Calculated properties

[r2SCAN] Y₄Ag₂AuGa [R3̄m, #166]: bulk modulus B = 78 GPa
[r2SCAN] Sc₄Ga₂Al₅ [P2/m, #10]: electronic DOS at the Fermi energy = 0.52 per eV per atom
[r²SCAN+rVV10] KAs₂ [C2/m, #12]: bulk modulus B = 27 GPa
[r2SCAN] ThCr2Si2-type LaCo₂Si₂: absolute value of the nuclear quadrupole coupling constant of cobalt = 33.2 MHz, highest pure quadrupole resonance frequency of cobalt = 6.96 MHz, electric field gradient (EFG) Vzz at silicon nuclei = 3.51 ×10²¹ V/m², EFG asymmetry parameter η at the Si site = 0.12